Computed values

With r²SCAN+rVV10, we obtain for a wurtzite GaN(0001) thin-film capacitor with its top and bottom Ir(111) electrodes shorted together (8 cation planes thick, fcc Ir strained to fit the film, abrupt single-domain model, at the interface that the polarization points toward) (remark: not checked against measurements; the film reconstructed here) a N_contacts/A for Ga(film)–Ir(electrode) of 26.6 per nm², a smallest interatomic separation between film-side Ga and electrode-side Ir of 2.48 Å and a ⟨d⟩ of Ga(film)–Ir(electrode) contacts of 2.77 Å.